{"formula": "Cu₄Si₂Zr₃", "sg": "P6̄2m", "case": "(112̄1) surface plane", "xc": "r²SCAN", "adsorption energy of Cl by r2SCAN [eV]": -2.73, "adsorption energy of OH by r2SCAN [eV]": -2.30, "adsorption energy of Cl less that of OH by r2SCAN [eV]": -0.42}